First-principles data

* F-terminated m-HfO$_{2}$($\bar{1}$11) (18.3 F nm⁻²), C atom (bonded to 2 O and C) of intact adsorbed CF3COOH, θ = 0.76 nm⁻²: r2SCAN on r2SCAN+rVV10 geometries (remark: the surface is metastable, as it has a lower form; a bond of the surface opens) Bader charge of C (ground state) 1.73 e
* Ga monomer on W(110): r2SCAN+rVV10 (remark: this method missed its lab check on metal adatoms) adsorption energy from the free atom (negative if bound) -3.910 eV
* zinc blende BP, aluminum interstitial defect (Al$_\text{i}$), q = +2, spin S = 1/2: r²SCAN distance from Al to B (the 4 nearest B) 2.05 Å, distance from Al to P (the 6 nearest P) 2.39 Å
* adsorbate-free wurtzite-type ZnO(10$\bar{1}$0), surface Zn atom (bonded to 2 O, and to 2 F of the adsorbate; 0.2 Å above the adsorbate-free surface's top heavy atom) beside intact adsorbed MoF6, θ = 0.75 nm⁻²: r2SCAN on r2SCAN+rVV10 geometries (remark: at best metastable, as a reacted form is lower; a bond of the surface opens) Bader charge of Zn (ground state) 1.39 e, Bader charge of Zn (with the core hole, counting its charge) 1.96 e
* Si-Ge bond oxidation intermediate of Si(OH)$_{3}$-Ge(GeH$_{3}$)$_{3}$ (cluster model of SiGe) with HO$_{2}$⁻ in aqueous solution, 3 further explicit waters, etchant at 1 mol/L, multistep oxidation; at this point: adduct: B3LYP-D4/C-PCM Si-Ge distance (bond to the leaving group) 2.438 Å
* gaseous BHI, name: hydridoiodoboron: G0W0@ωB97X-D3(BJ)//ωB97X-D3(BJ) (remark: not checked against measurements) binding energy of occupied level 1 (counted from the highest, with levels of like energy grouped) 8.5 eV, binding energy of occupied level 2 (counted from the highest, with levels of like energy grouped) 10.5 eV, binding energy of occupied level 3 (counted from the highest, with levels of like energy grouped) 10.9 eV, binding energy of occupied level 4 (counted from the highest, with levels of like energy grouped) 11.1 eV, binding energy of occupied level 5 (counted from the highest, with levels of like energy grouped) 12.8 eV, binding energy of occupied level 6 (counted from the highest, with levels of like energy grouped) 13.2 eV
* beta-Ga2O3 (C2/m), C on O's site next to a vacancy of O, charge -1, spin 1/2, on the O site with 3 Ga at a mean 1.91 Å and the O site with 4 Ga at a mean 2.01 Å, about Cs symmetry, nucleus: O with 3 Ga at 1.83 to 1.93 Å, 1.86 Å from the atom with the most spin, mean of 2 alike: HSE (remark: this charge is never the stable one) principal ¹⁷O hyperfine value (smallest in size) -44.6 MHz, principal ¹⁷O hyperfine value (middle in size) -45.3 MHz, principal ¹⁷O hyperfine value (largest in size) -77.6 MHz, core-polarization part of the isotropic ¹⁷O hyperfine coupling 7.97 MHz
* α-cristobalite SiO2(101) with 4.9 single silanols per nm², band of the Si-O stretch of OH bonded to Si (mixed with the motion of the slab's own bonds; bend of OH bonded to Si; 7 modes per cell) at the reacting site after the step Sn-O-H* + HfCl4 → Sn-O-HfCl3* + HCl (earlier: SnCl4 binds at O-H and loses Cl as HCl, then H2O replaces the grafted group's Cl with OH, releasing HCl (three times)), 1.6 nm² cell: r2SCAN+rVV10 (remark: not checked against measurements; the product may have lower forms) infrared intensity (per cell, field normal to the surface) 220 km/mol
* the reaction HCHO* → HCO* + H* on Ru(0001) precovered with 2.5 acac per nm², 1.59 nm² cell, acac: acetylacetonate: harmonic transition-state theory on optB88-vdW//rev-vdW-DF2 (remark: the same calculation in rev-vdW-DF2 missed its lab check on clean surfaces' barriers; an adsorbed state may be short-lived) log10 of the backward rate constant in s⁻¹ (300 °C, per site at unit coverages) 3.6
* the reaction NH3* + I* → NH2* + HI* on Al/Cu-terminated θ-CuAl2(101): rev-vdW-DF2 (remark: not checked against measurements) reaction energy (each species adsorbed separately) 1.35 eV
* F-43m ZnSe host with phosphorus incorporated at 3.12% of the selenium lattice positions (6.9×10²⁰ cm⁻³), periodic dopants in the neutral charge state, lattice vectors of the r2SCAN-relaxed undoped host, spin-orbit effects omitted: HSE06 on r2SCAN geometries (remark: not checked against measurements) band velocity relative to the undoped band's (corrected for the array's band folding, at the Fermi surface) 0.99, spectral weight kept by the unfolded band (at the Fermi surface) 77 %, share of the band on P (at the Fermi surface) 12 %, share of the band on the replaced atom before doping (at the Fermi surface) 2.5 %
* In-Ga-Zn oxide (amorphous, 2:1:3 metal atomic ratio), In atom (bonded to 5 O at 2.05 to 2.21 Å), defect-free, melt-quenched sample 7: r2SCAN with semicore states (remark: such values missed their lab check, which had only other elements; a learned potential made the glass) quadrupole coupling C_Q of ¹¹⁵In 114 MHz
* Si diffusion in fcc Rh along the Σ3 (111) symmetric tilt grain boundary with tilt axis [1$\bar{1}$0]: r²SCAN (remark: this method missed its lab check) migration barrier of the pair of substitutional Si and a vacancy on Rh sites (along [1-10]) 1.05 eV, migration barrier of the pair of substitutional Si and a vacancy on Rh sites (along [11-2]) 1.05 eV
* In-Ga-Zn oxide (amorphous, 2:3:1 metal atomic ratio), Ga atom (bonded to 4 O at 1.81 to 1.86 Å), defect-free, melt-quenched sample 5: r2SCAN with semicore states (remark: such values missed their lab check; a learned potential made the glass) quadrupole coupling C_Q of ⁷¹Ga 14.7 MHz
* α-Al$_{2}$O$_{3}$ (surface orientation (0001), no adsorbates), ordered monolayer of the carboxylic acid C12H25NO2 (R-COOH → RCOO* + H*, R = 11-aminoundecyl, H* on a surface anion), areal density 3.41 nm⁻², 2-molecule supercell: optB88-vdW on rev-vdW-DF2 geometries (remark: not checked against measurements) reaction energy per molecule (from the uncoated surface and the gas, negative if favourable) -3.77 eV
* Al vacancy in the near-interface region of Si$_{3}$N$_{4}$ on polar-face Al$_{0.25}$Ga$_{0.75}$N, 1.4-Å depth in Al$_{0.25}$Ga$_{0.75}$N relative to interface 2, (000$\bar{1}$) (N-polar) Al$_{0.25}$Ga$_{0.75}$N face adjoining Si$_{3}$N$_{4}$, bonded to 4 N atoms: TASK (remark: one site in one model; a metastable level in HSE06; includes a wider rearrangement of the stack; not converged with the cell's size; the same calculation in HSE06 missed its lab check) transition level above valence band of Al0.25Ga0.75N (+1/-2) 1.18 eV